amorphous multicomponent oxide with In, Ga and Zn cations in a mole ratio of 1:1:4, Zn atom (bonded to 6 O; to 5 O without the defect; 2.76 Å from the defect) at interstitial H (charge -1; as a hydroxyl; nearest metals Zn at 2.5 Å, Zn at 2.7 Å, Zn at 2.8 Å, Zn at 2.8 Å and Ga at 3.0 Å) by DFT-r2SCAN (remark: such values missed their lab check; a learned potential made the glass; metals trap two of the electrons, and in HSE06 such forms are almost never as stable as charge +1) -> C_Q (e²qQ/h) of ⁶⁷Zn 21.9 MHz, asymmetry parameter η of the electric field gradient tensor 0.16
amorphous multicomponent oxide with In, Ga and Zn cations in a mole ratio of 10:1:1, Zn atom (bonded to 5 O; to 4 O without the defect; 2.48 Å from the defect) at interstitial H (charge +1; as a hydroxyl; nearest metals Zn at 2.5 Å, In at 2.8 Å, In at 2.9 Å, In at 2.9 Å and In at 3.0 Å) by HSE06 on r2SCAN geometries (remark: such values missed their lab check; a learned potential made the glass) -> C_Q (e²qQ/h) of ⁶⁷Zn 16.0 MHz
amorphous Ga-Zn-O with Ga:Zn = 5:1, Zn atom (bonded to 4 O; 2.91 Å from the defect) at interstitial H (charge -1; as a hydroxyl; nearest metals Zn at 2.5 Å, Ga at 2.5 Å, Ga at 2.6 Å, Ga at 2.6 Å and Ga at 2.8 Å) by LAK on r2SCAN geometries (remark: such values missed their lab check; a learned potential made the glass; metals trap two of the electrons) -> C_Q (e²qQ/h) of ⁶⁷Zn -47.2 MHz
amorphous In-Zn-O with In:Zn = 1:1, Zn atom (bonded to 4 O at 1.97 to 2.02 Å), sample 6, generated by quenching, no defect introduced by DFT-r2SCAN (remark: such values missed their lab check; a learned potential made the glass) -> C_Q (e²qQ/h) of ⁶⁷Zn -8.5 MHz, asymmetry parameter η of the electric field gradient tensor 0.27
amorphous In-Zn-O with In:Zn = 1:2, Zn atom (with a share of the trapped electrons; neighbours O at 1.90, 1.94 and 1.99 Å; nearest metal In at 2.54 Å; 2.31 Å from the defect) at interstitial H (charge -1; as a hydroxyl; nearest metals Zn at 2.3 Å, Zn at 2.5 Å, In at 2.6 Å, In at 2.6 Å and In at 2.8 Å) by LAK on r2SCAN geometries (remark: such values missed their lab check; a learned potential made the glass; it may ionize in a larger cell; metals trap two of the electrons, and in HSE06 such forms are almost never as stable as charge +1; includes a lasting rearrangement of the glass) -> C_Q (e²qQ/h) of ⁶⁷Zn -13.0 MHz, asymmetry parameter η of the electric field gradient tensor 0.59
amorphous Ga-Zn-O with Ga:Zn = 1:5, Zn atom (bonded to 4 O; 2.33 Å from the defect) at interstitial H (charge -1; as a hydroxyl; nearest metals Zn at 2.2 Å, Zn at 2.3 Å, Zn at 2.3 Å, Zn at 2.4 Å and Zn at 2.5 Å) by HSE06 on r2SCAN geometries (remark: such values missed their lab check; a learned potential made the glass; it may ionize in a larger cell; metals trap two of the electrons, and in HSE06 such forms are almost never as stable as charge +1) -> C_Q (e²qQ/h) of ⁶⁷Zn 37.7 MHz
amorphous multicomponent oxide with In, Ga and Zn cations in a mole ratio of 2:3:1, Zn atom (neighbours O at 1.85, 1.96 and 2.04 Å; H at 1.65 Å; nearest metal Zn at 2.68 Å; 1.65 Å from the defect) at an O vacancy holding one H (charge +1; as H on metal; the missing O was bonded to 1 In, 1 Ga and 2 Zn; nearest metals Zn at 1.9 Å, Zn at 2.0 Å, Ga at 2.1 Å, In at 2.4 Å and In at 3.3 Å) by LAK on r2SCAN geometries (remark: such values missed their lab check; a learned potential made the glass) -> C_Q (e²qQ/h) of ⁶⁷Zn -23.8 MHz, asymmetry parameter η of the electric field gradient tensor 0.67
amorphous In-Ga-Zn oxide (In:Ga:Zn = 1:3:6), Zn atom (bonded to 3 O; to 4 O without the defect; 2.40 Å from the defect) at an O vacancy (charge 0; the missing O was bonded to 2 Ga and 1 Zn; nearest metals Ga at 1.5 Å, Ga at 1.6 Å, Zn at 2.4 Å, Ga at 3.3 Å and Zn at 3.5 Å) by HSE06 on r2SCAN geometries (remark: such values missed their lab check; a learned potential made the glass) -> C_Q (e²qQ/h) of ⁶⁷Zn 54.9 MHz
amorphous In-Zn-O with In:Zn = 1:5, Zn atom (bonded to 4 O; to 5 O without the defect; 2.55 Å from the defect) at interstitial H (charge -1; as a hydroxyl; nearest metals Zn at 2.5 Å, Zn at 2.5 Å, Zn at 2.6 Å, Zn at 2.7 Å and In at 2.9 Å) by LAK on r2SCAN geometries (remark: such values missed their lab check; a learned potential made the glass; it may ionize in a larger cell; metals trap two of the electrons, and in HSE06 such forms are almost never as stable as charge +1; includes a lasting rearrangement of the glass) -> C_Q (e²qQ/h) of ⁶⁷Zn 34.6 MHz
amorphous Ga-Zn oxide (Ga:Zn = 2:1), Zn atom (bonded to 3 O and 1 H; to 3 O without the defect; 1.82 Å from the defect) at interstitial H (charge -1; as H on metal; nearest metals Ga at 1.6 Å, Zn at 1.8 Å, Zn at 3.0 Å, Ga at 3.4 Å and Ga at 3.4 Å) by HSE06 on r2SCAN geometries (remark: such values missed their lab check; a learned potential made the glass; usually not the lowest form at this charge) -> C_Q (e²qQ/h) of ⁶⁷Zn 28.0 MHz
amorphous multicomponent oxide with In, Ga and Zn cations in a mole ratio of 3:1:1, Zn atom (neighbours O at 1.96, 1.99, 2.04 and 2.43 Å; H at 1.60 Å; nearest metal Ga at 2.91 Å; 1.6 Å from the defect) at an O vacancy holding one H (charge -1; as H on metal; the missing O was bonded to 2 In and 2 Zn; nearest metals Zn at 1.7 Å, Zn at 1.9 Å, In at 2.4 Å, Zn at 2.5 Å and Ga at 3.2 Å) by LAK on r2SCAN geometries (remark: such values missed their lab check; a learned potential made the glass; it may ionize in a larger cell; metals trap two of the electrons, and in HSE06 such forms are almost never as stable as charge +1; includes a lasting rearrangement of the glass) -> C_Q (e²qQ/h) of ⁶⁷Zn 18.9 MHz, asymmetry parameter η of the electric field gradient tensor 0.34
amorphous Ga-Zn-O with Ga:Zn = 1:2, Zn atom (bonded to 4 O; 3.65 Å from the defect) at an O vacancy (charge +2; the missing O was bonded to 4 Zn; nearest metals Zn at 2.2 Å, Zn at 2.6 Å, Zn at 2.8 Å, Ga at 3.1 Å and Zn at 3.3 Å) by LAK on r2SCAN geometries (remark: such values missed their lab check; a learned potential made the glass; includes a lasting rearrangement of the glass) -> C_Q (e²qQ/h) of ⁶⁷Zn 25.6 MHz
amorphous InGaZnO4, Zn atom (bonded to 4 O; 3.36 Å from the defect) at an O vacancy (charge +2; the missing O was bonded to 2 Ga and 1 Zn; nearest metals Zn at 2.1 Å, Ga at 2.4 Å, Zn at 2.9 Å, Ga at 2.9 Å and In at 3.1 Å) by DFT-r2SCAN (remark: such values missed their lab check; a learned potential made the glass) -> C_Q (e²qQ/h) of ⁶⁷Zn -17.0 MHz, asymmetry parameter η of the electric field gradient tensor 0.74
amorphous multicomponent oxide with In, Ga and Zn cations in a mole ratio of 3:2:1, Zn atom (bonded to 4 O; 3.46 Å from the defect) at interstitial H (charge -1; as H on metal; nearest metals Ga at 1.6 Å, Ga at 2.9 Å, In at 3.0 Å, Zn at 3.5 Å and Ga at 3.5 Å) by LAK on r2SCAN geometries (remark: such values missed their lab check; a learned potential made the glass; usually not the lowest form at this charge) -> C_Q (e²qQ/h) of ⁶⁷Zn 33.6 MHz
amorphous In-Ga-Zn oxide (In:Ga:Zn = 4:1:1), Zn atom (bonded to 4 O; 2.02 Å from the defect) at an O vacancy holding one H (charge -1; as H on metal; the missing O was bonded to 2 In, 1 Ga and 1 Zn; nearest metals Zn at 2.0 Å, In at 2.2 Å, In at 2.3 Å, Ga at 2.5 Å and Ga at 3.3 Å) by HSE06 on r2SCAN geometries (remark: such values missed their lab check; a learned potential made the glass; it may ionize in a larger cell; metals trap two of the electrons, and in HSE06 such forms are almost never as stable as charge +1) -> C_Q (e²qQ/h) of ⁶⁷Zn -33.2 MHz
amorphous Ga-Zn-O with Ga:Zn = 1:1, Zn atom (bonded to 3 O and 1 H; to 4 O without the defect; 1.73 Å from the defect) at an O vacancy holding one H (charge +1; as H on metal; the missing O was bonded to 2 Ga and 1 Zn; nearest metals Ga at 1.6 Å, Ga at 2.0 Å, Zn at 2.5 Å, Zn at 3.1 Å and Zn at 3.3 Å) by HSE06 on r2SCAN geometries (remark: such values missed their lab check; a learned potential made the glass) -> C_Q (e²qQ/h) of ⁶⁷Zn -21.1 MHz
amorphous multicomponent oxide with In, Ga and Zn cations in a mole ratio of 2:1:1, Zn atom (bonded to 5 O; 2.85 Å from the defect) at interstitial H (charge -1; as H on metal; nearest metals In at 1.8 Å, In at 2.7 Å, Zn at 2.8 Å, Zn at 2.9 Å and Zn at 3.5 Å) by LAK on r2SCAN geometries (remark: such values missed their lab check; a learned potential made the glass; usually not the lowest form at this charge) -> C_Q (e²qQ/h) of ⁶⁷Zn -23.6 MHz
amorphous In-Zn-O with In:Zn = 2:1, Zn atom (bonded to 5 O at 1.97 to 2.19 Å), sample 5, generated by quenching, no defect introduced by DFT-r2SCAN (remark: such values missed their lab check; a learned potential made the glass; the sign means little, as η is near 1) -> C_Q (e²qQ/h) of ⁶⁷Zn -14.4 MHz, asymmetry parameter η of the electric field gradient tensor 0.96
amorphous multicomponent oxide with In, Ga and Zn cations in a mole ratio of 5:1:6, Zn atom (bonded to 4 O; 3.27 Å from the defect) at an O vacancy holding one H (charge +1; as H on metal; the missing O was bonded to 1 In and 2 Zn; nearest metals Zn at 1.9 Å, Zn at 2.0 Å, In at 2.3 Å, Zn at 2.8 Å and Zn at 3.1 Å) by HSE06 on r2SCAN geometries (remark: such values missed their lab check; a learned potential made the glass; includes a lasting rearrangement of the glass) -> C_Q (e²qQ/h) of ⁶⁷Zn 26.4 MHz
amorphous In-Ga-Zn oxide (In:Ga:Zn = 2:1:2), Zn atom (bonded to 4 O; 2.69 Å from the defect) at an O vacancy holding one H (charge +1; as H on metal; the missing O was bonded to 1 Ga and 3 Zn; nearest metals Zn at 2.0 Å, Zn at 2.2 Å, Ga at 2.3 Å, Zn at 2.7 Å and Zn at 3.3 Å) by DFT-r2SCAN (remark: such values missed their lab check; a learned potential made the glass) -> C_Q (e²qQ/h) of ⁶⁷Zn -29.3 MHz, asymmetry parameter η of the electric field gradient tensor 0.69
amorphous In-Zn-O with In:Zn = 1:3, Zn atom (bonded to 4 O at 1.90 to 2.03 Å) (the highest in coupling of 4 such), sample 5, generated by quenching, no defect introduced by DFT-r2SCAN (remark: such values missed their lab check; a learned potential made the glass) -> C_Q (e²qQ/h) of ⁶⁷Zn 33.8 MHz, asymmetry parameter η of the electric field gradient tensor 0.47
amorphous In-Zn-O with In:Zn = 5:1, Zn atom (bonded to 5 O at 1.93 to 2.14 Å), sample 4, generated by quenching, no defect introduced by HSE06 on r2SCAN geometries (remark: such values missed their lab check; a learned potential made the glass) -> C_Q (e²qQ/h) of ⁶⁷Zn -13.3 MHz
amorphous multicomponent oxide with In, Ga and Zn cations in a mole ratio of 1:3:2, Zn atom (bonded to 4 O; 2.87 Å from the defect) at interstitial H (charge +1; as a hydroxyl; nearest metals Ga at 2.4 Å, In at 2.6 Å, Ga at 2.7 Å, Zn at 2.9 Å and Ga at 3.2 Å) by DFT-r2SCAN (remark: such values missed their lab check; a learned potential made the glass) -> C_Q (e²qQ/h) of ⁶⁷Zn 13.8 MHz, asymmetry parameter η of the electric field gradient tensor 0.24